First-principles data

formula	space group	system	method	remark	result
LaAsO<sub>4</sub> (lanthanum arsenate)	I4<sub>1</sub>/amd	under biaxial strain of -2% in the (001) plane	r2SCAN	doubtful: two programs disagree under PBEsol	energy difference ΔE with respect to the unstrained lattice 8.062 meV per atom
Nb<sub>4</sub>Mn<sub>3</sub>Fe	Pmmm	+1.6% (010) biaxial strain, out-of-plane dimension fixed	PET-OMat-S (machine-learned potential)	-	energy difference ΔE with respect to the unstrained lattice 9.523 meV per atom; mean biaxial stress (tension positive) 6.407 GPa